Calculated properties

PBE gives Y3InGa3AlN8 [Pm] (+3% uniaxial strain along [001]) an effective mass of electrons of 0.23 m_0.

PBEsol predicts that RbCaInP2 [P-4m2] has an effective mass of electrons of 0.20 m_0.

r2SCAN gives Hf2ZrTiO8 [Pmm2] (remark: doubtful) an effective mass of electrons of 3.35 m_0.

mBJ gives orthorhombic MgSiN2 [Pna21] (+1.6% biaxial strain in the (001) plane) an effective mass of electrons of 0.37 m_0.